Simulation summary

an As dangling bond (backed by three Ga) with O in place of the As near the interface of HfO2 on GaAs(110), 1.1 Å into the GaAs from interface 2, the lower (110) face of GaAs against HfO2
functional: DFT-HSE06
remark: one site in one model; a metastable level; the defect moves or rebonds away from this site; includes a wider rearrangement of the stack; the carrier is trapped on other atoms nearby; this method missed its lab check
(-1/-2) charge transition level above the VBM of GaAs: 0.30 eV

H interstitial adjacent to the As-terminated GaAs(001)/Al₂O₃ interface, 3.5 Å into the amorphous Al2O3 from interface 2, the lower As-terminated (001) face of GaAs against Al2O3, bonded to 1 O at charge +1, bonded to 1 Al at charge -1
functional: DFT-HSE06
remark: one site in one model; one charge is only metastable; this method missed its lab check
(+1/-1) charge transition level above the VBM of GaAs: -0.23 eV
thermodynamic transition level (+1/-1), energy below the conduction band edge of GaAs: 1.48 eV
(+1/-1) charge transition level above the VBM of amorphous Al₂O₃: 3.47 eV
energy from the +1/-1 transition level up to the amorphous Al₂O₃ CBM: 1.97 eV

H interstitial near the interface of pseudomorphic In₀.₅Ga₀.₅P with GaAs(001), d = 0.4 Å from interface 1 into GaAs, 1 P bond(s) for q = +1, 1 Ga bond(s) for q = -1
functional: DFT-r2SCAN
remark: one site in one model; its depth differs with its charge; the same calculation in HSE06 missed its lab check
(+1/-1) charge transition level above the VBM of GaAs: 0.62 eV